DFT (PBEsol) run on TaPd3 (space group P63/mmc) finished: compression modulus = 237 GPa
r2SCAN+SOC run on monoclinic MoRb₂O₂S₂ (space group C2/c), (001) facet, 8.4 Å film finished: E_vac − E_CBM = 3.18 eV
r2SCAN+rVV10 run on tetragonal GaAgMg₂S₄ (space group I-42m) finished: cell volume per atom = 21.8 Å3/atom
HISS run on Ru₃NbTi₂, (110) surface slab, about 9 Å thick ({110} on the underlying cubic axes) finished: calculated bandgap = 0.00 eV
r2SCAN+rVV10 run on orthorhombic Tl₃FrI₄ (space group Cmmm), Cd replacing Tl (Cd_Tl) (site 1 of 2), 1 in 12 (remark: doubtful: it includes the strain energy of another functional's geometry) finished: substitution energy E_sub = 1.35 eV
r2SCAN meta-GGA run on cubic NiPd₇ (space group Fm-3m), neutral H at an interstitial site (Hᵢ), 32-atom cell finished: near-Fermi-level density of states (DOS, window half-width ≈ 0.4 eV) = 1.195 states/eV per atom, spin polarisation of the electronic states near the Fermi level = -43.69 %, largest single-site spin moment (m_max) = 1.159 Bohr magnetons
HSE06 hybrid DFT run on MgSnN2 (space group I-42d), (110) surface, 8.5 Å film finished: E_vac − E_CBM = 3.98 eV
r2SCAN meta-GGA run on IrNi2 (space group I4/mmm), (001) surface, 15.4 Å film finished: near-Fermi-level density of states (DOS, window half-width ≈ 0.2 eV) = 1.619 states/eV per atom
PET-OMat-S (machine-learned potential) run on monoclinic VNiO₄ (space group C2/c) finished: G_VRH = 31.79 GPa, modulus of elasticity (Hill average) = 81.16 GPa, Hill-averaged Poisson ratio = 0.276, aggregate compressional wave velocity VP = 5.061 km/s, vt (polycrystal) = 2.813 km/s, Debye temperature derived from elastic moduli = 407.9 K
r2SCAN meta-GGA run on triclinic Pb₂Na₂S₃ (space group P-1), Sb replacing Pb (Sb_Pb), 1 in 10 finished: substitution energy E_sub = 1.58 eV
DFT (PBEsol) run on hexagonal Ga₃RhCa₃Ge₂ (space group P-62m), (10-10) facet, 17.8 Å film finished: calculated bandgap = 0.00 eV
r2SCAN meta-GGA run on rhombohedral MgGeSn₂O₆ (space group R3), Bi replacing Sn (Bi_Sn) (site 1 of 2), 1 in 8 finished: unit-cell edge length a = 5.471 Å, c-axis length = 14.44 Å, average distance from the dopant site to its 6 nearest neighbors = 2.366 Å, relative change in volume per atom = 1.787 %
HSE06 hybrid DFT run on triclinic PtSnTaS₆ (space group P1), Nb replacing Ta (Nb_Ta), 1 in 4 (remark: doubtful: it includes the strain energy of another functional's geometry) finished: substitution energy E_sub = -0.84 eV
DFT (PBEsol) run on tetragonal In₄PtMg (space group I4/mcm), (100) facet, 10.3 Å film finished: work function = 4.03 eV
DFT (PBEsol) run on cubic PbRa₂TeO₆ (space group Fm-3m) (remark: without LO-TO splitting) finished: highest-frequency Γ mode without LO–TO splitting = 643 cm-1
DFT (PBEsol) run on Bi4Al3GaO12 (space group P2) finished: formation energy from the elements = -2.04 eV atom⁻¹
HSE12s run on hexagonal Al₅W (space group P6₃22), Ge replacing Al (Ge_Al) (site 1 of 3), 1 in 40 finished: near-Fermi-level density of states (DOS, window half-width ≈ 0.4 eV) = 0.168 states/eV per atom
PET-OMat-S (machine-learned potential) run on In3S (space group R-3m) finished: cell volume per atom = 26.2 Å3/atom
r2SCAN meta-GGA run on orthorhombic Zn₆CdO₇ (space group Imm2), Al replacing Zn (Al_Zn) (site 3 of 3), 1 in 12 finished: substitution energy E_sub = -3.25 eV
HISS+SOC run on monoclinic MgLiCl₂Br (space group P2₁/m), (100) facet, 12.5 Å film finished: calculated bandgap = 6.43 eV
HSEsol run on orthorhombic Cu₅Pt₂Ge (space group Pbam), (100) facet, 13.1 Å film finished: calculated bandgap = 0.00 eV
HISS run on trigonal RaAs₂O₆ (space group P-31m), (10-11) facet, 3.5 Å film finished: calculated bandgap = 6.37 eV
HSE06 hybrid DFT run on orthorhombic BiNa₂Rb (space group Pmmn), (100) facet, 10.9 Å film finished: IP = 3.39 eV
DFT (PBEsol) run on monoclinic Pt₄SrSb₆ (space group C2/c) finished: calculated bandgap = 0.00 eV
DFT (PBEsol) run on SrTiIr (space group P4/nmm), (100) surface, 4.3 Å film finished: surface energy γ = 1.10 J m-2
r2SCAN meta-GGA run on Ga4Al3Sb7 (space group R3), neutral Cu interstitial, 28-atom cell, from the pure elements finished: formation enthalpy = 1.89 eV
r2SCAN meta-GGA run on NbW2Mo5 (space group I4/mmm), neutral Mo vacancy (next to 8 Mo), 32-atom cell finished: average nearest-neighbor outward relaxation at the defect site = -0.009 Å, largest displacement magnitude among host-lattice atoms = 0.032 Å
MS-PBEl run on tetragonal Os₂Mn₂V₃Ta (space group I4mm) (remark: doubtful: it includes the strain energy of another functional's geometry) finished: Ta₂MnOs–V₂MnOs mixing energy (P4/mmm endmembers as reference) = 28.29 meV atom⁻¹
rVV10 run on PtSSe (space group P3m1), P substituting for S (site 3 of 4), 25% P finished: near-Fermi-level density of states (DOS, window half-width ≈ 0.4 eV) = 0.230 states/eV per atom
PET-MAD-S 1.6 (machine-learned potential) run on hexagonal PtLuP (space group P-6m2), (11-20) facet, 6.1 Å film finished: surface energy γ = 1.61 J m-2
SOGGA11 run on monoclinic RhK₂Rb₂O₄ (space group C2/m) finished: largest single-site spin moment (m_max) = 1.549 Bohr magnetons
r2SCAN meta-GGA run on tetragonal CuPS₃ (space group P4₂/mnm), Pt replacing Cu (Pt_Cu), 25% Pt finished: total spin magnetic moment of the cell = 1 Bohr magnetons, largest single-site spin moment (m_max) = 0.358 Bohr magnetons